Simulation summary

K2CoO2F (P-3m1)
functional: GGA-PBEsol
remark: without LO-TO splitting
top optical phonon: 537 cm⁻¹

Fr2SnCl4 (I4/mmm), lattice fixed to that of Fr2GeCl4
functional: GGA-PBEsol
remark: without LO-TO splitting
top optical phonon: 198 cm⁻¹

ZrTe2 (Fd-3m)
functional: GGA-PBEsol
remark: without LO-TO splitting
top optical phonon: 206 cm⁻¹

Ag3TiF7 (R3m)
functional: GGA-PBEsol
remark: without LO-TO splitting
top optical phonon: 538 cm⁻¹